First-principles data

| Formula | System | Functional | Remark | E_B(Ni 2p3/2) − E_B(substrate Ni 2p3/2) [eV] |
|---|---|---|---|---|
| bare NiSi(010), in the setting Pnma, whose b is the shortest axis | surface Ni atom (bonded to H and 5 Si, and to Si of the adsorbate; 0.2 Å above the adsorbate-free surface's top heavy atom) beside reacted SiH3Cl (split into SiH3 (on Ni and Si) and Cl (on Si)), coverage 0.89 per nm² | PBEsol ΔSCF on r2SCAN+rVV10 geometries | its lab check passed, but had no case like this; the thin slab distorts; the surface is metastable, as it has a lower form; other products may be lower | -0.50 |